{"formula": "fluorinated w-ZnO(101̄0) (11.9 F/nm²)", "case": "ligand transfer F* + AlF(CH3)2 → CH3* + AlF2(CH3), which hands CH3 to a top Zn atom (originally bonded to 4 F and 1 O), 1.34 nm² cell", "xc": "r²SCAN+rVV10", "remark": "the surface is metastable, as it has a lower form", "C-Zn distance at the transition state (a bond that the reaction forms) [Å]": 2.07, "Al-F distance at the transition state (a bond that the reaction forms) [Å]": 1.71, "Al-C distance at the transition state (a bond that the reaction breaks) [Å]": 2.41, "F-Zn distance at the transition state (a bond that the reaction breaks) [Å]": 2.22, "lower bound on the transition state's imaginary frequency [cm-1]": 181}